Crystal & Symmetry & Theory & Result & lab value \\
\hline
Cu3Pd3Pt & No. 148 & r2SCAN meta-GGA & unscreened plasma frequency 3.64 eV; r.m.s. Fermi speed 2.79 ×10⁵ m/s; bulk resistivity × electron mean free path 13.2 ×10⁻¹⁶ Ω m²; minimum plasma energy ħω_p 3.32 eV; largest intraband plasma frequency 4.20 eV; resistivity × MFP along the best axis 9.97 ×10⁻¹⁶ Ω m² & - \\
Zr2RhAl3 & P63/mmc & r2SCAN meta-GGA & unscreened plasma frequency 3.04 eV; r.m.s. Fermi speed 3.08 ×10⁵ m/s; bulk resistivity × electron mean free path 18.0 ×10⁻¹⁶ Ω m²; minimum plasma energy ħω_p 2.51 eV; largest intraband plasma frequency 3.90 eV; resistivity × MFP along the best axis 11.6 ×10⁻¹⁶ Ω m² & - \\
Ag3Ba3Zn & No. 12 & r2SCAN meta-GGA & unscreened plasma frequency 2.33 eV; r.m.s. Fermi speed 3.35 ×10⁵ m/s; bulk resistivity × electron mean free path 33.3 ×10⁻¹⁶ Ω m²; minimum plasma energy ħω_p 1.94 eV; largest intraband plasma frequency 2.67 eV; resistivity × MFP along the best axis 26.4 ×10⁻¹⁶ Ω m² & - \\
Sc6Rh7Ga16 & Fm-3m & r2SCAN meta-GGA & unscreened plasma frequency 1.76 eV; r.m.s. Fermi speed 1.89 ×10⁵ m/s; bulk resistivity × electron mean free path 40.2 ×10⁻¹⁶ Ω m² & - \\
AuGa4Pd & No. 123 & r2SCAN meta-GGA & unscreened plasma frequency 7.60 eV; r.m.s. Fermi speed 11.1 ×10⁵ m/s; bulk resistivity × electron mean free path 9.84 ×10⁻¹⁶ Ω m²; minimum plasma energy ħω_p 7.33 eV; largest intraband plasma frequency 7.74 eV; resistivity × MFP along the best axis 9.44 ×10⁻¹⁶ Ω m² & - \\
Pt & R-3m & r2SCAN meta-GGA & unscreened plasma frequency 7.55 eV; r.m.s. Fermi speed 4.51 ×10⁵ m/s; bulk resistivity × electron mean free path 4.38 ×10⁻¹⁶ Ω m²; minimum plasma energy ħω_p 6.28 eV; largest intraband plasma frequency 8.11 eV; resistivity × MFP along the best axis 3.77 ×10⁻¹⁶ Ω m² & Pt (Fm-3m): plasma energy 6.6 eV (300 K, infrared Drude fit) \\
CuFeLa2N & No. 123 & r2SCAN meta-GGA & unscreened plasma frequency 3.12 eV; r.m.s. Fermi speed 3.22 ×10⁵ m/s; bulk resistivity × electron mean free path 18.2 ×10⁻¹⁶ Ω m²; minimum plasma energy ħω_p 3.11 eV; largest intraband plasma frequency 3.13 eV; resistivity × MFP along the best axis 17.2 ×10⁻¹⁶ Ω m² & - \\
CoPt2Te6 & No. 162 & r²SCAN+rVV10 & unscreened plasma frequency 3.75 eV; r.m.s. Fermi speed 8.46 ×10⁵ m/s; bulk resistivity × electron mean free path 31.5 ×10⁻¹⁶ Ω m²; minimum plasma energy ħω_p 3.07 eV; largest intraband plasma frequency 4.05 eV; resistivity × MFP along the best axis 27.3 ×10⁻¹⁶ Ω m² & - \\